DFT results

crystal	space group	case	theory	remark	substitution energy [eV]
ilmenite cadmium metastannate	R-3	Re atom occupying a Cd lattice site, sublattice concentration 1/8	GGA-PBEsol	-	3.1
HfRu3C	Pm-3m	B atom occupying a C lattice site, sublattice concentration 1/8	HSE06	doubtful: it includes the strain energy of another functional's geometry	-0.9
ordered Cd0.25Zn0.75Te	R3m	Al atom occupying a Cd lattice site, sublattice concentration 1/4	SevenNet-l3i5+D3(BJ) (machine-learned potential)	-	-0.3
Pt2BiSe3	R-3m	Sn substituting for Bi, 1 in 4	HSE06+D3(BJ)	-	-0.2
TiTaC2	P4mm	Pb substituting for Ta (site 1 of 3), 1 in 12	r2SCAN+rVV10+SOC	doubtful: it includes the strain energy of another functional's geometry	8.9
Hf5Co2Au	I4/mcm	Cu atom occupying an Au lattice site, sublattice concentration 1/4	HSE06	-	1.2
beta-vanadium pentoxide	-	Gd atom occupying a vanadium lattice site (9-fold site), sublattice concentration 1/8	rVV10	doubtful	-0.3
In5GaP2Sb4	Pmm2	Cd atom occupying an In lattice site (site 4 of 5), sublattice concentration 1/10	rMS-RPBEl	doubtful: it includes the strain energy of another functional's geometry	0.4
Si4C3Ge	Amm2	As atom occupying a Ge lattice site, sublattice concentration 1/4	PET-OMat-S (machine-learned potential)	-	-0.2
Ti2MoC2Si	P3m1	Ge substituting for Si (6-fold site), 1 in 8	r²SCAN	doubtful: the cells may differ in a second way, such as a distortion that only some of them made, so their differences needn't come from the stated change	0.1
Hg2ZnSTe2	I-4m2	Se substituting for S, 1 in 5	r2SCAN+D4	-	0.0
Ba2ZnSi3	Fmmm	Mg atom occupying a Zn lattice site, sublattice concentration 1/4	HSE06	doubtful: it includes the strain energy of another functional's geometry	0.5